Simulation summary

monoclinic SrTi₃O₇ (#11) (+2% uniaxial strain along [100]) was studied in GW (G₀W₀@HSE06), where its calculated energy band gap equals 4.71 eV.
Within DFT (LDA), tetragonal Li₅PTe (#123) is found to have a calculated energy band gap of 1.06 eV.
orthorhombic IrSeBr (#59) (at 2 GPa) was studied in HSE06+D3(BJ), where its calculated energy band gap equals 0.68 eV.
Within evGW@r2SCAN, MgC2 (P42/mnm) is found to have a calculated energy band gap of 5.24 eV.
monoclinic AlGa₃Te₃Se (#8) was studied in PBE0, where its calculated energy band gap equals 2.06 eV.
HfSiC2 (R3m) was studied in WC, where its calculated energy band gap equals 0.72 eV.
cubic TiPt₄Cu (#216) was studied in DFT-HSE06, where its calculated energy band gap equals 0.00 eV.
orthorhombic InGaAl₂Sb₄ (#16) (+3.38% shear strain between [010] and [100]) was studied in r2SCAN-L, where its calculated energy band gap equals 0.00 eV.
Within DFT-HSE06, tetragonal HfIrSb (#131) is found to have a calculated energy band gap of 0.00 eV.
Within HLE17, rhombohedral Ba₂SnI₆ (#166) (on the lattice of Sr2SnI6) is found to have a calculated energy band gap of 2.50 eV.
LaRhPdSbAs (P4/nmm) was studied in r2SCAN+rVV10, where its calculated energy band gap equals 0.00 eV.
In the lab, ZrGe (Pnma) shows a band gap of 0 eV (metallic, no gap). cubic zirconium monogermanide (#216) was studied in DFT-PBEsol (remark: doubtful: the gap is so narrow that the bands may be crossed or inverted), where its calculated energy band gap equals 0.05 eV.
Within AM05, MgLa3Ru (Pm-3m) (+0.5% biaxial strain in the (001) plane) is found to have a calculated energy band gap of 0.00 eV.
rhombohedral NaHoO₂ (#166) was studied in DFT-r2SCAN, where its calculated energy band gap equals 2.44 eV.
orthorhombic MgZn₃S₂Se₂ (#25) was studied in DFT (LDA), where its calculated energy band gap equals 1.94 eV.
Within HISS+SOC, tetragonal Pd₆AuLi (#123) is found to have a calculated energy band gap of 0.00 eV.